First-principles data

| compound | symmetry | case | theory | remark | result |
|---|---|---|---|---|---|
| Ca₃MgAl₈ | P-4m2 | - | r²SCAN | - | compression modulus 62 GPa |
| Na₂MgSiSe₄ | C2 | - | r²SCAN | - | conduction-band density of states effective mass 0.27 m0; hole DOS mass 4.28 m0; closest approach in energy of the next band to the lowest conduction band in the vicinity of the CBM 0.99 eV; minimum directional electron effective mass 0.24 m0; effective electron mass mn* in the direction of largest mass 0.31 m0; abs(Ec↑ − Ec↓) 0.00 eV |
| Be13C5N2 | R3m | - | r²SCAN | - | D_calc 2.51 g cm⁻³; energy above the lowest-energy combination of other phases 53 meV/atom; E_coh per atom 5.32 eV atom⁻¹ |
| Ca₃AuI₅ | P-3m1 | - | r²SCAN+rVV10 | - | cell volume per atom 37.6 Å³ per atom |
| Co2VF6 | P42/mnm | - | r²SCAN+U | - | largest atom-resolved magnetic moment 2.63 μB; net magnetization 0.00 T; lowest energy among non-FM spin configurations, referenced to FM -25 meV per magnetic atom |
| Cu₁₆Ga₇SnB₈PS₃₁ | P1 | - | r²SCANh | - | calculated band gap in the presence of spin-orbit coupling 1.41 eV; D_calc 4.32 g cm⁻³; energy above the lowest-energy combination of other phases 36 meV/atom |
| BaMg₃Ga₂Ge₂O₁₀ClF | P2₁ | carriers: electrons | HSE | - | HSE06 minimum same-k energy spacing from the lowest conduction band to the next near the conduction band minimum (up to 5 eV) 1.36 eV |
| Sc₂IF₅ | Cmmm | - | r²SCAN | - | optical dielectric constant calculated with r2SCAN 2.53 |
| Dy₃ScS₆ | Ia-3 | - | HSE | 4f levels left out | calculated band-gap energy 2.99 eV |
| BiAsO4 | I41/a | - | a fit to the RPA's screening (on r²SCAN's bands) | - | screening parameter μ 1.38 Å⁻¹ |
| Li₂NbO₃ | Immm | - | r²SCAN+rVV10 | - | shear modulus G 103 GPa; Young's modulus of elasticity 253 GPa |
| Cs2GeSe3 | C2/m | - | r²SCAN+rVV10 | - | Wulff-averaged surface energy 0.23 J m⁻²; fractional area of the dominant set of symmetry-equivalent faces on the Wulff polyhedron 37 %; flatness of the equilibrium crystal habit 1.16; elongation of the Wulff polyhedron 1.2; ECS sphericity 0.90; formation energy of a 5-nanometer particle -1.002 eV atom⁻¹ |
| wolframite InTaO4 | P2/c | - | r²SCAN | - | calculated minimum vertical gap between the valence and conduction bands 4.43 eV |
| Mg4VS5 | I4/m | - | r²SCAN+rVV10 | - | D_calc 2.98 g cm⁻³; energy above the lowest-energy combination of other phases 29 meV/atom; E_coh per atom 4.36 eV atom⁻¹ |
| Ta2InC | R-3m | - | r²SCAN | - | shear modulus G 93 GPa; Young's modulus of elasticity 238 GPa |
| Co₈TaSe₁₈ | R-3m | - | r²SCAN+rVV10 | - | area-normalized exfoliation energy 26.3 meV Å⁻²; exfoliation energy without dispersion correction 7.6 meV Å⁻² |